Computed values

formula  case  functional  remark  result
dimerized Ge(100)-(2×1) surface with one Cl per dimer atom, after 6.3 O/nm² are adsorbed  reaction 1/2 O2(g) → O(surface), 1.28 nm² slab cell  HSE06//r2SCAN+rVV10  r2SCAN+rVV10 missed its lab check on metals; a rebuilt layer, which a real surface needn't reach  mean differential reaction energy over the range from zero to this coverage -2.28 eV; mean reaction energy between 3.1 nm⁻² and this coverage -2.35 eV
restructured amorphous Si3N4 surface with F and NH, F-substituted at 1.7 N per nm² (3 F per N)  reaction N(surface) + 3 HF(g) → 3 F(surface) + NH3(g), 1.16 nm² slab cell  RPBE//r2SCAN+rVV10  not checked against measurements; a rebuilt layer, which a real surface needn't reach; its edge-sharing tetrahedra may be unusually reactive; one patch of a glass that a learned potential made  mean reaction energy between 0.9 nm⁻² and this coverage -4.29 eV
initially clean Si(100)-p(2×2) with buckled dimers after adsorption of 1.7 I atoms per nm²  reaction I(g) → I(surface), 1.18 nm² slab cell  HSE06//r2SCAN+rVV10  r2SCAN+rVV10 missed its lab check on metals  mean differential reaction energy over the range from zero to this coverage -2.88 eV
ZrN (100) surface, bare before adsorption, with 14.3 × 10¹⁴ H atoms/cm² adsorbed  reaction 1/2 H2(g) → H(surface), 0.84 nm² slab cell  rev-vdW-DF2//r2SCAN+rVV10  not checked against measurements; a rebuilt layer, which a real surface needn't reach  mean differential reaction energy over the range from zero to this coverage -0.04 eV; mean reaction energy between 9.5 nm⁻² and this coverage -0.10 eV
Ir(100) surface carrying 10.2 adsorbed sulfur atoms per nm², with no termination before adsorption  reaction S(g) → S(surface), 1.18 nm² slab cell  rev-vdW-DF2//r2SCAN+rVV10  r2SCAN+rVV10 missed its lab check  mean differential reaction energy over the range from zero to this coverage -4.90 eV
(010)-oriented α-phase MoO3 (initially adsorbate-free) with 2 Cl substituted per O removed, at 1.5 O removed per nm²  reaction O(surface) + Cl2(g) → 2 Cl(surface) + 1/2 O2(g), 1.29 nm² slab cell  rev-vdW-DF2//r2SCAN+rVV10  not checked against measurements; a rebuilt layer, which a real surface needn't reach; the slab may be too thin  mean differential reaction energy over the range from zero to this coverage 1.03 eV
GaN (10-10) surface, bare before adsorption, with 4.1 × 10¹⁴ Cl atoms/cm² adsorbed  reaction Cl(g) → Cl(surface), 0.99 nm² slab cell  r2SCAN+rVV10  not checked against measurements  mean differential reaction energy over the range from zero to this coverage -2.92 eV
initially unpassivated 4H-SiC(11-20) with 3.7 nm⁻² adsorbed H  reaction H(g) → H(surface), 1.07 nm² slab cell  HSE06//r2SCAN+rVV10  r2SCAN+rVV10 missed its lab check on metals  mean differential reaction energy over the range from zero to this coverage -3.55 eV